Calculated properties

Compound; Symmetry; System; Method; Remark; E_f [eV]
monoclinic SnGeO4; P2/c; neutral missing Sn atom, 24-atom simulation cell, with respect to the elemental phases; SevenNet-0 (machine-learned potential); -; 10.59
trigonal Ge3Si3N8; P3; neutral H at an interstitial site, 28-atom simulation cell, with respect to the elemental phases; PET-OMat-S (machine-learned potential); -; 0.80
trigonal In2AlAs2Sb; P3m1; neutral missing In atom (next to 4 As), 24-atom simulation cell, with respect to the elemental phases; SevenNet-0+D3(BJ) (machine-learned potential); -; 1.88
MoAlB MAB phase; Cmcm; neutral Mo-on-Al antisite, 30-atom simulation cell, with respect to the elemental phases; PET-OMat-S (machine-learned potential); -; 1.46
hexagonal WC; -; neutral native C interstitial, +0.5% biaxial (0001) strain, 36-atom supercell, W-rich conditions; PET-MAD-S 1.6 (machine-learned potential); -; 5.65
antimonselite (Sb2Se3); -; neutral missing Sb atom (6-fold site), in the antimony-rich limit, using a cell of 40 atoms; PBE+D3; doubtful: it includes the strain energy of another functional's geometry; 2.73
fcc Cu; -; neutral N at an interstitial site, 27-atom simulation cell, with respect to the elemental phases; PET-MAD-S 1.6 (machine-learned potential); -; 2.00
trigonal Cd5HgSe5Te; P3m1; neutral Te-on-Se antisite (site 5 of 5), 36-atom simulation cell, with respect to the elemental phases; DFT-LDA; doubtful: it includes the strain energy of another functional's geometry; 0.42